Simulation summary

According to MS-B86bl, ScTi2Fe3 (P4/mmm) has a calculated band gap of 0.0 eV.
According to rVV10, triclinic VS₃ (#2) has a magnetic moment of 0.0 μB per atom.
According to r2SCAN, cubic Pt₃Al has a volume of 15 Å³ per atom.
At the r2SCAN level, tetragonal LiCd₂AlSe₄ (#82) shows a volume of 26 Å³ per atom.